Simulation summary

compound	symmetry	system	functional	remark	result
Zr$_3$SSe$_5$	#156	-1% (0001) biaxial strain	GFN1-xTB (tight binding)	doubtful: it relaxed to a cell whose proportions differ from the given one's by over 8%; without LO-TO splitting	highest zone-center phonon 262 cm⁻¹
Ge5SSe3Te	I4mm	-	rVV10	doubtful: it includes the strain energy of another functional's geometry	formation energy -0.2 eV per atom
Al$_4$Ni$_3$Fe	#123	-	PET-OMAD-S (machine-learned potential)	without LO-TO splitting	highest zone-center phonon 390 cm⁻¹
Cd2Mg2STe3	P3m1	-	r²SCAN+SOC	-	electron effective mass 0.17 electron masses
Ti$_3$WC$_4$	#187	-	BEEF-vdW	-	density of states within about 0.2 eV of the Fermi level 0.926 states/eV per atom
In2TlAl2Sb5	Imm2	-	PET-OMat-S (machine-learned potential)	-	volume 34 Å³ per atom
InNiF6	R-3	-1.5% uniaxial strain along [0001]	DFT (r2SCAN)	-	volume 13 Å³ per atom
LiNaTeO$_4$	#82	+2.4% uniaxial strain parallel to [110]	DFT-PBEsol	without LO-TO splitting	highest zone-center phonon 768 cm⁻¹
PdGaO2	R-3m	-	DFT-PBEsol	-	density of states within about 0.4 eV of the Fermi level 0.181 states/eV per atom
AlGa3TiO8	Cm	at 15 GPa	hybrid DFT (HSE06)	-	calculated band gap 4.5 eV
ordered Mg$_{0.6}$Zn$_{0.4}$S	#119	-	DFT-PBEsol	-	calculated smallest direct gap 2.669 eV
ordered CaTe$_{0.2}$Se$_{0.8}$	#71	P = 1 GPa	DFT (r2SCAN)	without LO-TO splitting	highest zone-center phonon 247 cm⁻¹